Simulation summary

At the transition-state theory on ωB97M-V//r2SCAN+rVV10 level, the reaction N-H* + HfCp(NMe2)3 → N-Hf(C5H5)(NMe2)2* + HNMe2 (HfCp(NMe2)3 = (cyclopentadienyl)tris(dimethylamido)hafnium) at a full inhibitor layer of benzenethiol (bound by PhSH + NH2* → C6H5S* + NH3; 3.4 per nm²), less one molecule per cell, on a-Si3N4 with 4.3 NH2/nm² and 4.3 NH/nm² (1.16 nm² slab cell, gas phase at 10 Pa) (remark: not checked against measurements; its edge-sharing tetrahedra may be unusually reactive; one patch of a glass that a learned potential made; the slab has a lower form; with estimated vibrations) shows an activation energy for reaction out of the adsorbed state from the Arrhenius equation at 250 °C of 1.67 eV, a log10 of the rate constant from the adsorbed state in s⁻¹ at 250 °C of -6.2, a log10 kr (reverse reaction, kr in s⁻¹) at 250 °C of 11.1 and a log10 of the reactive uptake coefficient at 250 °C of -16.9.

According to transition-state theory on HSE06-D3(BJ)//r2SCAN+rVV10, the reaction O-H* + ZnEt2 → O-ZnEt* + C2H6 (ZnEt2 = diethylzinc) at a full inhibitor layer of (dimethylamino)trimethylsilane (bound by SiMe3(NMe2) + H* → SiC3H9* + C2H7N; 2.8 per nm²), less one molecule per cell, on OH-terminated amorphous SiO2 (4.1 OH nm⁻²) (1.45 nm² slab cell, gas phase at 10 Pa) (remark: not checked against measurements; one patch of a glass that a learned potential made; the slab has a lower form; with estimated vibrations) has an activation energy for reaction out of the adsorbed state from the Arrhenius equation at 250 °C of 0.86 eV, a log10 of the rate constant from the adsorbed state in s⁻¹ at 250 °C of 3.8, a log10 kr (reverse reaction, kr in s⁻¹) at 250 °C of -4.4, an Arrhenius activation energy for desorption of the gaseous product at 250 °C of 0.30 eV, a log10 of the desorption rate constant of the gaseous product in s⁻¹ at 250 °C of 11.6 and a log10 of the reactive uptake coefficient at 250 °C of -6.8.

According to transition-state theory on rev-vdW-DF2//r2SCAN+rVV10, the reaction O-H* + WF6 → O-WF5* + HF at a full inhibitor layer of acetic acid (bound by AcOH + OH* → C2H3O2* + H2O; 5.4 per nm²) on OH-terminated amorphous Al2O3 (7.2 OH nm⁻²) (1.11 nm² slab cell, gas phase at 10 Pa) (remark: not checked against measurements; an unconfirmed saddle; one patch of a glass that a learned potential made; the reference layer relaxed to a lower form; the slab has a lower form; with estimated vibrations) has an activation energy for reaction out of the adsorbed state from the Arrhenius equation at 400 °C of 2.57 eV, a log10 of the rate constant from the adsorbed state in s⁻¹ at 400 °C of -6.0 and a log10 of the reactive uptake coefficient at 400 °C of -22.4.

According to transition-state theory on optB88-vdW//r2SCAN+rVV10, the reaction HfCp(NMe2)3 → C11H22HfN3* + H* (by C-H scission; HfCp(NMe2)3 = (cyclopentadienyl)tris(dimethylamido)hafnium) on pristine Ru(0001) (1.01 nm² slab cell, gas phase at 10 Pa) (remark: r2SCAN+rVV10 missed its lab check on sticking probabilities; crowded by its periodic images) has an activation energy for reaction out of the adsorbed state from the Arrhenius equation at 250 °C of 0.36 eV, a log10 of the rate constant from the adsorbed state in s⁻¹ at 250 °C of 9.6, a log10 kr (reverse reaction, kr in s⁻¹) at 250 °C of 4.5 and a log10 of the reactive uptake coefficient at 250 °C of 0.0.